Calculated properties

Formula & Case & Functional & Result \\
\hline
antipolar Pbca phase of HfO2 with Yb substituted on 12.5% of the cation sites and 3.12% of the O sites vacant for charge compensation & fully relaxed, single Hf28Yb4O62 SQS & r2SCAN+rVV10 & effective coordination number of Yb 6.7; mean bond length of Yb 2.254 Å; effective coordination number of Hf 6.6; mean bond length of Hf 2.125 Å; effective coordination number of O 3.4; mean bond length of O 2.135 Å \\
monoclinic (P21/c) ZrO2 with Yb on 12.5% of the cation sites and compensating vacancies on 3.12% of the O sites & stress-free, one quasi-random Zr28Yb4O62 cell & r2SCAN+rVV10 & effective coordination number of Yb 6.5; mean bond length of Yb 2.233 Å; effective coordination number of Zr 6.5; mean bond length of Zr 2.136 Å; effective coordination number of O 3.4; mean bond length of O 2.146 Å \\